Simulation summary

ωB97M-V//ωB97X-D3(BJ) gives gaseous CoOI2 (name: diiodooxocobalt) (remark: a ground state's spin is unsure) a spin degeneracy of the electronic ground state of 6. harmonic transition-state theory on r2SCAN+rVV10//rev-vdW-DF2 predicts that the surface reaction BH_ad → B_ad + H_ad on Mo(110) in the presence of 10.7 preadsorbed F per nm² (1.12 nm² of surface per periodic cell) (remark: the same calculation in rev-vdW-DF2 missed its lab check on clean surfaces' barriers; the layer has a lower arrangement that the search missed; the barrier may be too high, as the path starts above the reactants' lowest state) has a log10 kb (s⁻¹ per site, unit coverages) at 300 °C of 8.6. ωB97M-V//ωB97X-D3(BJ) predicts that the gas-phase dissociative electron attachment e⁻ + Ir(Me-amd)(CO) → Ir(CO) + Me-amd⁻ (Me-amd: N,N'-dimethylacetamidinato) (remark: not checked against measurements) has a 0 K thermochemical limit for the reaction of 1.76 eV. TASK gives defect complex of an oxygen vacancy and an added hydrogen atom near the a-HfO2/a-InGa3Zn2O8 heterointerface (d_int = 5.8 Å (in a-HfO2, from interface #1)) (remark: one site in one model; the passivant doesn't stay bonded at the defect; the same calculation in HSE06 missed its lab check) an ε(+3/+1) − E_VBM, a-InGa3Zn2O8 of 2.59 eV.